* Ta3Nb5C4N4 in Cm, No. 8, oxygen incorporated on the nitrogen sublattice (ON) (site 4 of 4), 1 out of 12: r²SCAN cell parameter a 10.01 Å, b-axis lattice constant 4.433 Å, lattice parameter c 8.905 Å, mean distance between the dopant and its 6 nearest neighbours 2.395 Å, change in cell volume per atom 0.505 %
* ordered Hg0.125Zn0.875Se in Pm, No. 6, chlorine incorporated on the selenium sublattice (ClSe) (site 3 of 8), 1 out of 16: r²SCAN cell parameter a 7.029 Å, b-axis lattice constant 4.038 Å, lattice parameter c 13.56 Å, mean distance between the dopant and its 4 nearest neighbours 2.608 Å, change in cell volume per atom 0.642 %
* Ti3AuH3 in Pm-3n, No. 223, antimony incorporated on the gold sublattice (SbAu), 1 out of 4: r²SCAN cell parameter a 5.293 Å, mean distance between the dopant and its 24 nearest neighbours 2.961 Å, change in cell volume per atom 1.391 %
* Au4Ag in I4/m, No. 87: r²SCAN cell parameter a 6.500 Å, lattice parameter c 4.136 Å
* NiAgCu2Al6 in Cm: r²SCAN cell parameter a 12.25 Å, b-axis lattice constant 4.122 Å, lattice parameter c 7.257 Å, ρ 5.042 g cm⁻³, average nearest-neighbor distance ⟨d_NN⟩ 2.444 Å, conventional unit-cell parameter β 125.0 degrees
* TaWGe in P31m, Zr substituting for Ta, 1 in 9: r²SCAN cell parameter a 7.066 Å, lattice parameter c 3.342 Å, mean distance between the dopant and its 13 nearest neighbours 2.968 Å, change in cell volume per atom 0.905 %
* yuanjiangite (AuSn), vanadium incorporated on the gold sublattice, 1 out of 16: r²SCAN cell parameter a 4.345 Å, lattice parameter c 5.588 Å, mean distance between the dopant and its 8 nearest neighbours 2.828 Å, change in cell volume per atom -0.681 %
* ordered Ge6.5Si0.5C in P1, No. 1, lead incorporated on the germanium sublattice (PbGe) (site 2 of 13), 1 out of 26: r²SCAN cell parameter a 3.841 Å, b-axis lattice constant 6.653 Å, lattice parameter c 13.08 Å, mean distance between the dopant and its 2 nearest neighbours 2.444 Å, change in cell volume per atom 2.241 %
* Ta3MnSe8 in Imm2, No. 44, phosphorus incorporated on the selenium sublattice (PSe) (site 4 of 4), 1 out of 16: r2SCAN+rVV10 (remark: not the ground state) cell parameter a 3.488 Å, b-axis lattice constant 25.23 Å, lattice parameter c 5.984 Å, mean distance between the dopant and its 3 nearest neighbours 2.387 Å, change in cell volume per atom 0.662 %
* Pt2In3 in P-3m1, No. 164, palladium incorporated on the platinum sublattice (PdPt), 1 out of 18: r²SCAN cell parameter a 4.579 Å, lattice parameter c 5.543 Å, mean distance between the dopant and its 11 nearest neighbours 2.899 Å, change in cell volume per atom -0.004 %
* Sn3Ge3Si4 in Cm, P substituting for Ge (next to 1 Ge, 1 Si and 2 Sn), 1 in 9: r²SCAN cell parameter a 13.64 Å, b-axis lattice constant 4.139 Å, lattice parameter c 10.07 Å, mean distance between the dopant and its 4 nearest neighbours 2.490 Å, change in cell volume per atom -0.558 %
* SrPdSi3 in I4mm, No. 107, tin incorporated on the silicon sublattice (SnSi) (5-fold site), 1 out of 27: r²SCAN cell parameter a 4.328 Å, mean distance between the dopant and its 5 nearest neighbours 2.770 Å, change in cell volume per atom 1.613 %
* Zr6CuBi2 in P-62m, No. 189: r²SCAN cell parameter a 7.822 Å, lattice parameter c 3.813 Å
* LaRuSn in C2/m, No. 12: r²SCAN cell parameter a 11.87 Å, b-axis lattice constant 4.867 Å, lattice parameter c 5.178 Å, ρ 8.220 g cm⁻³, average nearest-neighbor distance ⟨d_NN⟩ 2.639 Å, conventional unit-cell parameter β 104.2 degrees
* ZrTiSi4 in Pmma: r²SCAN cell parameter a 3.620 Å, b-axis lattice constant 3.609 Å, lattice parameter c 14.19 Å, ρ 4.503 g cm⁻³, average nearest-neighbor distance ⟨d_NN⟩ 2.531 Å, smallest interatomic separation 2.365 Å
* HfSeTe in C2/m, No. 12, sulfur incorporated on the selenium sublattice (SSe), 1 out of 12: r2SCAN+D3(BJ) cell parameter a 14.49 Å, b-axis lattice constant 3.865 Å, lattice parameter c 6.671 Å, mean distance between the dopant and its 3 nearest neighbours 2.533 Å, change in cell volume per atom -0.317 %